| compound | space group | theory | result |
|---|---|---|---|
| Ni2Mn5O12 | P-1 | GGA-PBE | density 5.07 g/cm3 |
| rhombohedral Ti5InC4 | #160 | r²SCAN | volume 12.1 Å3/atom |
| trigonal Cs2PoO3 | #147 | r²SCAN | ΔE_f -1.42 eV/atom |
| tetragonal LiMgVO4 | #82 | r²SCAN+D3 | net magnetization 0.00 Bohr magnetons per atom |